Calculated properties

am-In2O3, In atom (neighbours O at 2.13, 2.18, 2.20, 2.25 and 2.29 Å; H at 1.89 Å; nearest metal In at 3.21 Å; 1.89 Å from the defect) at an O vacancy holding one H (charge +1; as H on metal; the missing O was bonded to 4 In; nearest metals In at 2.3 Å, In at 2.4 Å, In at 2.5 Å, In at 2.6 Å and In at 3.5 Å) / r2SCAN (remark: not checked against measurements; a learned potential made the glass; without the cell's charged background, about 0.2 eV higher per unit of positive charge; with the core hole its sign may differ) / ΔEB(In 1s, initial state) with respect to the pristine-film In average 0.15 eV / initial-state In 1s core-level binding energy shift relative to the same atom in the defect-free structure 0.06 eV
amorphous indium gallium zinc oxide with an atomic ratio of In:Ga:Zn = 2:1:3, In atom (bonded to 5 O; to 6 O without the defect; 3.57 Å from the defect) at an O vacancy holding one H (charge -1; as H on metal; the missing O was bonded to 2 In and 1 Ga; nearest metals In at 1.9 Å, Ga at 1.9 Å, In at 2.4 Å, Zn at 2.6 Å and Zn at 3.3 Å) / r2SCAN (remark: not checked against measurements; a learned potential made the glass; it may ionize in a larger cell; metals trap two of the electrons, and in HSE06 such forms are almost never as stable as charge +1; without the cell's charged background, about 0.2 eV higher per unit of positive charge; with the core hole its sign may differ) / ΔEB(In 1s, initial state) with respect to the pristine-film In average 0.02 eV / initial-state In 1s core-level binding energy shift relative to the same atom in the defect-free structure 0.07 eV